HSE06 predicts that a substitutional cadmium impurity at the silicon site in β-Si3N4 (total spin moment of 2 μB in the 0 charge state and 1 μB in the -1 charge state) (remark: the spin is unsure; from an extrapolated curve; such barriers missed their lab check, and real ones can be far lower) has a classical h⁺ capture barrier (CCD curve crossing, q_initial = -1) of 0.02 eV and a non-radiative hole-capture barrier by Marcus theory, starting from charge state -1 of 0.00 eV.
r2SCAN predicts that a vacancy of Si in Si2N2O (Cmc21) (net spin 0 μB at charge -2 and 1 μB at charge -3, in a metastable form at charge -3) (remark: a lower electronic state was found; the carrier changes its orbital on the way; one vibration describes it poorly; from an extrapolated curve; such barriers missed their lab check, and real ones can be far lower) has a classical activation energy for electron capture at charge -2, from the CC diagram of 0.09 eV.
r2SCAN predicts that a substitutional nickel impurity at the indium site in bixbyite In2O3 (Ia-3, cubic) (In site with O coordination number 6 and average bond distance 2.18 Å, supercell moment 0 μB for charge +1, 1 μB for charge 0) (remark: the host also self-traps holes; such barriers missed their lab check, and real ones can be far lower) has a classical h⁺ capture barrier (CCD curve crossing, q_initial = 0) of 0.00 eV and a non-radiative hole-capture barrier by Marcus theory, starting from charge state 0 of 0.00 eV.
HISS gives a defect pair of an interstitial hydrogen atom and a substitutional arsenic impurity at the silicon site in low quartz (SiO2) (spin state with total moment 1 μB for defect charge +1 and 0 μB for defect charge 0, metastable form of the defect at charge +1) (remark: it has rearranged away from the named sites; one charge is never the lowest (negative U); one vibration describes it poorly; such barriers missed their lab check, and real ones can be far lower) a classical h⁺ capture barrier (CCD curve crossing, q_initial = 0) of 0.25 eV and a non-radiative hole-capture barrier by Marcus theory, starting from charge state 0 of 0.04 eV.
HSE06 gives a defect pair of an interstitial hydrogen atom and a monovacancy in diamond-cubic Ge (total spin moment of 1 μB in the 0 charge state and 0 μB in the -1 charge state) (remark: the spin is unsure; from an extrapolated curve; such barriers missed their lab check, and real ones can be far lower) a classical h⁺ capture barrier (CCD curve crossing, q_initial = -1) of 0.04 eV.
DD-r2SCAN gives a defect pair of an interstitial hydrogen atom and an interstitial fluorine atom in monoclinic HfO2 (total spin moment of 1 μB in the +1 charge state and 0 μB in the 0 charge state) (remark: the host also self-traps holes; from an extrapolated curve; such barriers missed their lab check, and real ones can be far lower) a classical h⁺ capture barrier (CCD curve crossing, q_initial = 0) of 0.00 eV and a non-radiative hole-capture barrier by Marcus theory, starting from charge state 0 of 0.01 eV.
HISS gives a substitutional iron impurity at the gallium site in β-Ga2O3 (C2/m, monoclinic) (Ga site with O coordination number 6 and average bond distance 2.00 Å, supercell moment 4 μB for charge +1, 5 μB for charge 0) (remark: the spin is unsure; the host also self-traps holes; such barriers missed their lab check, and real ones can be far lower) a classical h⁺ capture barrier (CCD curve crossing, q_initial = 0) of 0.02 eV and a non-radiative hole-capture barrier by Marcus theory, starting from charge state 0 of 0.03 eV.
HISS gives a substitutional lithium impurity at the gallium site in alpha-GaN (total spin moment of 2 μB in the 0 charge state and 1 μB in the -1 charge state) (remark: from an extrapolated curve; such barriers missed their lab check, and real ones can be far lower) a classical activation energy for electron capture at charge 0, from the CC diagram of 1.26 eV and a classical h⁺ capture barrier (CCD curve crossing, q_initial = -1) of 0.03 eV.
HSE06 gives a substitutional cobalt impurity at the zirconium site in monoclinic ZrO2 (P21/c, monoclinic) (total spin moment of 5 μB in the +2 charge state and 4 μB in the +1 charge state) (remark: the same atoms are lower as another defect; the spin is unsure; the host also self-traps holes; such barriers missed their lab check, and real ones can be far lower) a classical h⁺ capture barrier (CCD curve crossing, q_initial = +1) of 0.10 eV.
HSE06 predicts that a substitutional platinum impurity at the hafnium site in ZrHfO4 (Pc, monoclinic) (total spin moment of 1 μB in the -5 charge state and 0 μB in the -6 charge state) (remark: it has rearranged away from the named sites; one charge is never the lowest (negative U); an unsure charge correction; such barriers missed their lab check, and real ones can be far lower) has a classical activation energy for electron capture at charge -5, from the CC diagram of 0.03 eV and a Marcus barrier for conduction-band electron capture by the -5 charge state of 0.04 eV.
r2SCAN gives an interstitial silver atom in 4H-SiC (total spin moment of 0 μB in the +1 charge state and 1 μB in the 0 charge state) (remark: one charge is never the lowest (negative U); one vibration describes it poorly; such barriers missed their lab check, and real ones can be far lower) a classical h⁺ capture barrier (CCD curve crossing, q_initial = 0) of 2.18 eV.
HSE06 predicts that gold at a substitutional site in diamond cubic Si (total spin moment of 2 μB in the +1 charge state and 1 μB in the 0 charge state) (remark: the spin is unsure; from an extrapolated curve; such barriers missed their lab check, and real ones can be far lower) has a classical h⁺ capture barrier (CCD curve crossing, q_initial = 0) of 0.03 eV.
HSE06 predicts that an interstitial iridium atom in ZB GaAs (total spin moment of 1 μB in the +2 charge state and 2 μB in the +1 charge state) (remark: the spin is unsure; from an extrapolated curve; such barriers missed their lab check, and real ones can be far lower) has a classical h⁺ capture barrier (CCD curve crossing, q_initial = +1) of 0.01 eV.
r2SCAN gives a substitutional mercury impurity at the gallium site in ZnGaInO4 (P2/m, monoclinic) (cation-ordered structure, total magnetic moment 1 μB for q = 0 and 0 μB for q = -1) (remark: such barriers missed their lab check, and real ones can be far lower) a classical activation energy for electron capture at charge 0, from the CC diagram of 0.10 eV.
HISS predicts that a substitutional phosphorus impurity at the aluminum site in corundum (Al2O3) (total spin moment of 0 μB in the +2 charge state and 1 μB in the +1 charge state) (remark: one charge is never the lowest (negative U); such barriers missed their lab check, and real ones can be far lower) has a classical h⁺ capture barrier (CCD curve crossing, q_initial = +1) of 1.31 eV.
DD-r2SCAN gives a vacancy of In in zinc-blende InP (F-43m) (net spin 1 μB at charge 0 and 2 μB at charge -1, in a metastable form at charge 0) (remark: the same atoms are lower as another defect; may be a broken-symmetry spin state; the spin is unsure; from an extrapolated curve; such barriers missed their lab check, and real ones can be far lower) a classical h⁺ capture barrier (CCD curve crossing, q_initial = -1) of 0.01 eV and a non-radiative hole-capture barrier by Marcus theory, starting from charge state -1 of 0.01 eV.